DFT results

DFT-LDA run on MoRu (Pmma), on the lattice of MoPt (remark: doubtful) finished: average Fermi velocity = 3.606 10⁵ m/s
r2SCAN meta-GGA run on WMoO4 (P4/mmm) finished: highest Gamma-point phonon wavenumber of the calculated cell = 705.3 1/cm, maximum spin magnetic moment on a single atom = 1.504 Bohr magnetons
HSE06 hybrid DFT run on β-LiAl (Fd-3m), +0.75% biaxial strain in the (110) plane (remark: doubtful: the k-mesh, or the interpolation on it, may be too coarse) finished: average DOS within approximately ±0.2 eV of the Fermi level = 0.125 states/eV per atom
DFT (PBEsol) run on ZnHg2Cd2S5 (I-4m2) finished: θD from elastic constants = 208.6 K
DFT (PBEsol) run on ZrPdNiGa (F-43m) finished: mean atomic volume = 15.0 Å³ per atom
HSE06 hybrid DFT run on NiZrHfSi3 (Amm2) finished: mean atomic volume = 16.2 Å³ per atom
HSE06 hybrid DFT run on Si3CSn2 (Imm2), +1.5% biaxial strain in (100), no Poisson relaxation finished: calculated band-gap energy = 0.00 eV
AM05 run on AuAl4Si (P4/mmm) finished: mean atomic volume = 17.8 Å³ per atom